Simulation summary

Sc1 Sn1 Te3 in P2₁/m was studied in r2SCAN+rVV10, where its resistivity–mean free path product along the worst axis equals 83.8 ×10⁻¹⁶ Ω m².